Simulation summary

RPBE-D3(0) on r²SCAN+rVV10 geometries predicts that Cl/h-BN (one atom on a free-standing monolayer with a single B vacancy) (remark: r2SCAN+rVV10 missed the one such barrier measured; partly strain, at r2SCAN+rVV10's lattice constant) has a permeation barrier across the sheet relative to the landing site of 2.12 eV, a transition-state energy for permeation relative to the free atom of -0.31 eV, an energy relative to ½ Cl2 (at the transition state for passing through) of 0.99 eV and an energy relative to an adatom on the pristine sheet (at the transition state for passing through) of 0.31 eV.